Calculations on Si substituting for Ge in B20 CoGe [P213] (1 in 16) with PET-MAD-S 1.6 (machine-learned potential) yield a ΔE_sub of -0.80 eV.
With PBE+D3(BJ), we obtain for Ag substituting for Cu in Au2CuSn3 [P63/mcm] (25% Ag) a density of states within about 0.4 eV of the Fermi energy of 0.357 states/eV per atom.